{"compound": "tetragonal MgHgSi2P4", "space_group": "I-4", "method": "r2SCAN", "theoretical band gap [eV]": 1.8}